Simulation summary

compound & space group & case & method & remark & result \\
\hline
beta-nickel monoaluminide & - & (110) facet, 16.2 Å thick film & PET-OMat-S (machine-learned potential) & - & γ$_{surf}$ 1.57 J/m^2 \\
TaPtAl2 & Pmc21 & - & r2SCAN & doubtful: it includes the strain energy of another functional's geometry & enthalpy of formation -0.49 eV atom⁻¹ \\
L12 Au$_3$Cu & - & neutral Au-site vacancy ($\mathrm{V_{Au}}$), 32-atom host supercell & PBE+D4 & - & DOS near E$_F$ (about ±0.4 eV) 0.288 states/eV per atom \\
Al3Ga5As8 & Cm & - & LDA & - & volume 22.3 Å³ per atom \\
orthorhombic Na$_2$MgSeS & No. 24 & - & PBEsol & - & average distance from S to its 6 nearest neighbors 2.676 Å \\
monoclinic MoSSe & No. 8 & 2D form, thickness 1 layer & LDA & doubtful & ionisation energy 5.49 eV \\
Ru2Al3 & I4/mmm & (001) surface, 14.3 Å film & r2SCAN & - & calculated energy band gap 0.00 eV \\
WMo & Imma & neutral W vacancy, 36-atom cell, W-rich & MACE-MPA-0 (machine-learned potential) & - & E$_f$ 3.11 eV \\